1. Li at the Σ3 (111)[1-10] symmetric tilt grain boundary in fcc Cu, one solute atom per 0.66 nm²: r2SCAN (remark: not checked against measurements) surface segregation energy from a substitutional site in bulk Cu, solute at its most stable site on either fracture surface (negative if bound) -0.80 eV
2. In at the coincidence interface of Cu(111) with β-Si3N4(0001), one solute atom per 0.50 nm², matched at 9:1 surface cells, rotated by 0°, Si3N4 strained by -0.3% and -0.3%: r2SCAN (remark: not checked against measurements; an idealized interface, with no sites tried inside the Si3N4; the conductor would break within itself first; the fracture surfaces are metastable; holds only for this coverage, as the guest rebuilds the face; includes a transfer of charge that parted faces wouldn't have) free-surface segregation energy of a substitutional solute in bulk copper, segregated to the Si3N4 fracture surface (negative if bound) -1.29 eV
3. antimony at the coincidence-lattice interface of copper (111) with the titanium-terminated (111) face of TiN, one solute atom per 0.66 nm², matched at 4:3 surface cells, rotated by 30°, TiN strained by -2.4% and -2.4%: r2SCAN (remark: not checked against measurements; an idealized interface, with no sites tried inside the TiN; the conductor would break within itself first) free-surface segregation energy of a substitutional solute in bulk copper, segregated to the TiN fracture surface (negative if bound) -2.64 eV
4. Se at the coincidence interface of Cu(111) with bcc Ta(110), one solute atom per 0.78 nm², matched at 14:10 surface cells, rotated by 10.2°, Ta strained by 3.1% and -2.7%: r2SCAN (remark: not checked against measurements; an idealized interface, with no sites tried inside the Ta; the conductor would break within itself first) E(solute on Ta fracture surface) − E(substitutional solute in bulk Cu) -4.33 eV
5. Be at the coincidence-site interface formed by joining Cu(111) to Ru(0001), one solute atom per 0.72 nm², matched at 13:12 surface cells, rotated by 16.1°, Ru strained by -2.7% and -2.7%: r2SCAN (remark: not checked against measurements; an idealized interface, with no sites tried inside the Ru; the conductor would break within itself first) E(solute on Ru fracture surface) − E(substitutional solute in bulk Cu) 0.26 eV